Q: What does scalar-relativistic r2SCAN give for an isolated system of one neutral boron atom and one neutral rubidium atom (lowest electronic state found, the interaction energy over the bare nuclei's repulsion) (remark: not checked against measurements)?
A: The Coulomb screening factor for atoms 0.9 Å apart is 0.0236, the Coulomb screening factor for atoms 1 Å apart is 0.0169, the Coulomb screening factor for atoms 1.1 Å apart is 0.0121, the Coulomb screening factor for atoms 1.2 Å apart is 0.00866, the Coulomb screening factor for atoms 1.3 Å apart is 0.00625 and the Coulomb screening factor for atoms 1.4 Å apart is 0.00456.

Task: estimate the scalar-relativistic r2SCAN result for an isolated system of one neutral helium atom and one neutral ruthenium atom (lowest electronic state found, the interaction energy over the bare nuclei's repulsion) (remark: not checked against measurements).
Answer: Coulomb screening factor for atoms 0.07 Å apart 0.572, Coulomb screening factor for atoms 0.1 Å apart 0.476, Coulomb screening factor for atoms 0.125 Å apart 0.411, Coulomb screening factor for atoms 0.15 Å apart 0.357, Coulomb screening factor for atoms 0.2 Å apart 0.279 and Coulomb screening factor for atoms 0.25 Å apart 0.227

Q: What does scalar-relativistic r2SCAN give for an isolated system of one neutral rhodium atom and one neutral tantalum atom (lowest electronic state found, the interaction energy over the bare nuclei's repulsion) (remark: not checked against measurements; lacks spin-orbit coupling, which matters here)?
A: The Coulomb screening factor for atoms 1.8 Å apart is -0.000105 and the Coulomb screening factor for atoms 2 Å apart is -0.000194.

Q: What does scalar-relativistic r2SCAN give for an isolated system of one neutral germanium atom and one neutral osmium atom (lowest electronic state found, the interaction energy over the bare nuclei's repulsion) (remark: not checked against measurements; lacks spin-orbit coupling, which matters here)?
A: The Coulomb screening factor for atoms 1.6 Å apart is 0.000346, the Coulomb screening factor for atoms 1.8 Å apart is -2.27e-05 and the Coulomb screening factor for atoms 2 Å apart is -0.000195.

Q: What does scalar-relativistic r2SCAN give for an isolated system of one neutral zinc atom and one neutral silver atom (lowest electronic state found, the interaction energy over the bare nuclei's repulsion) (remark: not checked against measurements)?
A: The Coulomb screening factor for atoms 0.7 Å apart is 0.0220, the Coulomb screening factor for atoms 0.8 Å apart is 0.0153, the Coulomb screening factor for atoms 0.9 Å apart is 0.0108, the Coulomb screening factor for atoms 1 Å apart is 0.00767, the Coulomb screening factor for atoms 1.1 Å apart is 0.00541 and the Coulomb screening factor for atoms 1.2 Å apart is 0.00373.

Q: What does scalar-relativistic r2SCAN give for an isolated system of one neutral yttrium atom and one neutral zirconium atom (lowest electronic state found, the interaction energy over the bare nuclei's repulsion) (remark: not checked against measurements)?
A: The Coulomb screening factor for atoms 0.7 Å apart is 0.0241, the Coulomb screening factor for atoms 0.8 Å apart is 0.0173, the Coulomb screening factor for atoms 0.9 Å apart is 0.0125 and the Coulomb screening factor for atoms 1 Å apart is 0.00895.

Task: estimate the scalar-relativistic r2SCAN result for an isolated pair of neutral Sb and W atoms (lowest electronic state found, the interaction energy over the bare nuclei's repulsion) (remark: not checked against measurements).
Answer: Coulomb screening factor for atoms 0.4 Å apart 0.0608, Coulomb screening factor for atoms 0.45 Å apart 0.0472, Coulomb screening factor for atoms 0.5 Å apart 0.0374, Coulomb screening factor for atoms 0.6 Å apart 0.0245, Coulomb screening factor for atoms 0.7 Å apart 0.0163 and Coulomb screening factor for atoms 0.8 Å apart 0.0110

Task: estimate the scalar-relativistic r2SCAN result for an isolated system of one neutral oxygen atom and one neutral rhenium atom (lowest electronic state found, the interaction energy over the bare nuclei's repulsion) (remark: not checked against measurements).
Answer: Coulomb screening factor for atoms 0.5 Å apart 0.0509, Coulomb screening factor for atoms 0.6 Å apart 0.0332 and Coulomb screening factor for atoms 0.7 Å apart 0.0212

Q: What does scalar-relativistic r2SCAN give for an isolated pair of neutral B and Cr atoms (lowest electronic state found, the interaction energy over the bare nuclei's repulsion) (remark: not checked against measurements)?
A: The Coulomb screening factor for atoms 0.1 Å apart is 0.507, the Coulomb screening factor for atoms 0.125 Å apart is 0.445, the Coulomb screening factor for atoms 0.15 Å apart is 0.393, the Coulomb screening factor for atoms 0.2 Å apart is 0.307, the Coulomb screening factor for atoms 0.25 Å apart is 0.239 and the Coulomb screening factor for atoms 0.3 Å apart is 0.188.

Task: estimate the scalar-relativistic r2SCAN result for an isolated pair of neutral Ca and I atoms (lowest electronic state found, the interaction energy over the bare nuclei's repulsion) (remark: not checked against measurements).
Answer: Coulomb screening factor for atoms 0.6 Å apart 0.0411, Coulomb screening factor for atoms 0.7 Å apart 0.0287, Coulomb screening factor for atoms 0.8 Å apart 0.0210, Coulomb screening factor for atoms 0.9 Å apart 0.0159, Coulomb screening factor for atoms 1 Å apart 0.0122 and Coulomb screening factor for atoms 1.1 Å apart 0.00927

Q: What does scalar-relativistic r2SCAN give for an isolated pair of neutral Be and As atoms (lowest electronic state found, the interaction energy over the bare nuclei's repulsion) (remark: not checked against measurements)?
A: The Coulomb screening factor for atoms 1.4 Å apart is 0.00349, the Coulomb screening factor for atoms 1.5 Å apart is 0.00177, the Coulomb screening factor for atoms 1.6 Å apart is 0.000510, the Coulomb screening factor for atoms 1.8 Å apart is -0.000930 and the Coulomb screening factor for atoms 2 Å apart is -0.00151.

Q: What does scalar-relativistic r2SCAN give for an isolated pair of neutral V and Xe atoms (lowest electronic state found, the interaction energy over the bare nuclei's repulsion) (remark: not checked against measurements; r2SCAN's free V atom has a configuration that isn't the lowest in CCSD(T))?
A: The Coulomb screening factor for atoms 1.6 Å apart is 0.00166, the Coulomb screening factor for atoms 1.8 Å apart is 0.000878, the Coulomb screening factor for atoms 2 Å apart is 0.000443, the Coulomb screening factor for atoms 2.2 Å apart is 0.000210, the Coulomb screening factor for atoms 2.4 Å apart is 9.1e-05 and the Coulomb screening factor for atoms 2.6 Å apart is 3.39e-05.

Task: estimate the scalar-relativistic r2SCAN result for an isolated pair of neutral Li and Re atoms (lowest electronic state found, the interaction energy over the bare nuclei's repulsion) (remark: not checked against measurements; lacks spin-orbit coupling, which matters here).
Answer: Coulomb screening factor for atoms 1.3 Å apart 0.00328, Coulomb screening factor for atoms 1.4 Å apart 0.00251, Coulomb screening factor for atoms 1.5 Å apart 0.00198, Coulomb screening factor for atoms 1.6 Å apart 0.00142, Coulomb screening factor for atoms 1.8 Å apart 0.000521 and Coulomb screening factor for atoms 2 Å apart -7.3e-05

Task: estimate the scalar-relativistic r2SCAN result for an isolated system of one neutral helium atom and one neutral beryllium atom (lowest electronic state found, the interaction energy over the bare nuclei's repulsion) (remark: not checked against measurements).
Answer: Coulomb screening factor for atoms 0.6 Å apart 0.130, Coulomb screening factor for atoms 0.7 Å apart 0.0919, Coulomb screening factor for atoms 0.8 Å apart 0.0662, Coulomb screening factor for atoms 0.9 Å apart 0.0495, Coulomb screening factor for atoms 1 Å apart 0.0390 and Coulomb screening factor for atoms 1.1 Å apart 0.0319

Task: estimate the scalar-relativistic r2SCAN result for an isolated system of one neutral tantalum atom and one neutral osmium atom (lowest electronic state found, the interaction energy over the bare nuclei's repulsion) (remark: not checked against measurements).
Answer: Coulomb screening factor for atoms 1 Å apart 0.00336

Q: What does scalar-relativistic r2SCAN give for an isolated pair of neutral Ni and Zr atoms (lowest electronic state found, the interaction energy over the bare nuclei's repulsion) (remark: not checked against measurements)?
A: The Coulomb screening factor for atoms 0.6 Å apart is 0.0370, the Coulomb screening factor for atoms 0.7 Å apart is 0.0233 and the Coulomb screening factor for atoms 0.8 Å apart is 0.0148.

Q: What does scalar-relativistic r2SCAN give for an isolated pair of neutral Mn and Te atoms (lowest electronic state found, the interaction energy over the bare nuclei's repulsion) (remark: not checked against measurements)?
A: The Coulomb screening factor for atoms 0.7 Å apart is 0.0238, the Coulomb screening factor for atoms 0.8 Å apart is 0.0170, the Coulomb screening factor for atoms 0.9 Å apart is 0.0123, the Coulomb screening factor for atoms 1 Å apart is 0.00893, the Coulomb screening factor for atoms 1.1 Å apart is 0.00635 and the Coulomb screening factor for atoms 1.2 Å apart is 0.00449.

Task: estimate the scalar-relativistic r2SCAN result for an isolated system of one neutral hydrogen atom and one neutral tantalum atom (lowest electronic state found, the interaction energy over the bare nuclei's repulsion) (remark: not checked against measurements; lacks spin-orbit coupling, which matters here).
Answer: Coulomb screening factor for atoms 1 Å apart 0.00786, Coulomb screening factor for atoms 1.1 Å apart 0.00425, Coulomb screening factor for atoms 1.2 Å apart 0.00149, Coulomb screening factor for atoms 1.3 Å apart -0.000624 and Coulomb screening factor for atoms 1.4 Å apart -0.00220

Task: estimate the scalar-relativistic r2SCAN result for an isolated system of one neutral rhodium atom and one neutral xenon atom (lowest electronic state found, the interaction energy over the bare nuclei's repulsion) (remark: not checked against measurements).
Answer: Coulomb screening factor for atoms 0.35 Å apart 0.0905, Coulomb screening factor for atoms 0.4 Å apart 0.0716, Coulomb screening factor for atoms 0.45 Å apart 0.0583, Coulomb screening factor for atoms 0.5 Å apart 0.0482, Coulomb screening factor for atoms 0.6 Å apart 0.0329 and Coulomb screening factor for atoms 0.7 Å apart 0.0222

Task: estimate the scalar-relativistic r2SCAN result for an isolated pair of neutral Pt and Pb atoms (lowest electronic state found, the interaction energy over the bare nuclei's repulsion) (remark: not checked against measurements).
Answer: Coulomb screening factor for atoms 0.45 Å apart 0.0405, Coulomb screening factor for atoms 0.5 Å apart 0.0313, Coulomb screening factor for atoms 0.6 Å apart 0.0198, Coulomb screening factor for atoms 0.7 Å apart 0.0130, Coulomb screening factor for atoms 0.8 Å apart 0.00878 and Coulomb screening factor for atoms 0.9 Å apart 0.00602

Task: estimate the scalar-relativistic r2SCAN result for an isolated pair of neutral Sr and Hg atoms (lowest electronic state found, the interaction energy over the bare nuclei's repulsion) (remark: not checked against measurements).
Answer: Coulomb screening factor for atoms 1.4 Å apart 0.00163, Coulomb screening factor for atoms 1.5 Å apart 0.00121, Coulomb screening factor for atoms 1.6 Å apart 0.000904, Coulomb screening factor for atoms 1.8 Å apart 0.000525, Coulomb screening factor for atoms 2 Å apart 0.000306 and Coulomb screening factor for atoms 2.2 Å apart 0.000180

Q: What does scalar-relativistic r2SCAN give for an isolated system of one neutral cobalt atom and one neutral thallium atom (lowest electronic state found, the interaction energy over the bare nuclei's repulsion) (remark: not checked against measurements)?
A: The Coulomb screening factor for atoms 0.35 Å apart is 0.0864, the Coulomb screening factor for atoms 0.4 Å apart is 0.0673, the Coulomb screening factor for atoms 0.45 Å apart is 0.0535, the Coulomb screening factor for atoms 0.5 Å apart is 0.0429, the Coulomb screening factor for atoms 0.6 Å apart is 0.0274 and the Coulomb screening factor for atoms 0.7 Å apart is 0.0177.

Q: What does scalar-relativistic r2SCAN give for an isolated system of one neutral arsenic atom and one neutral strontium atom (lowest electronic state found, the interaction energy over the bare nuclei's repulsion) (remark: not checked against measurements)?
A: The Coulomb screening factor for atoms 0.3 Å apart is 0.134, the Coulomb screening factor for atoms 0.35 Å apart is 0.105, the Coulomb screening factor for atoms 0.4 Å apart is 0.0837, the Coulomb screening factor for atoms 0.45 Å apart is 0.0672, the Coulomb screening factor for atoms 0.5 Å apart is 0.0552 and the Coulomb screening factor for atoms 0.6 Å apart is 0.0367.

Q: What does scalar-relativistic r2SCAN give for an isolated system of one neutral ruthenium atom and one neutral platinum atom (lowest electronic state found, the interaction energy over the bare nuclei's repulsion) (remark: not checked against measurements; lacks spin-orbit coupling, which matters here)?
A: The Coulomb screening factor for atoms 1.1 Å apart is 0.00336, the Coulomb screening factor for atoms 1.2 Å apart is 0.00223, the Coulomb screening factor for atoms 1.3 Å apart is 0.00147, the Coulomb screening factor for atoms 1.4 Å apart is 0.000948, the Coulomb screening factor for atoms 1.5 Å apart is 0.000584 and the Coulomb screening factor for atoms 1.6 Å apart is 0.000337.